According to GGA-PBEsol, the band of the bend of OH bonded to Si (mixed with the Si-O stretch of OH bonded to Si; motion of the slab's own bonds; the 3rd highest in wavenumber of 3 such; 2 modes per cell) at the reacting site before the step O-H* + SiH3(NiPr2) → O-SiH3* + HNiPr2 on amorphous SiO2 with 4.1 OH/nm² (cell area 1.5 nm²) (remark: not checked against measurements; one small patch, and a learned potential made the glass; rough, from few k-points) has an in-plane infrared intensity I_x + I_y per cell of 960 km/mol.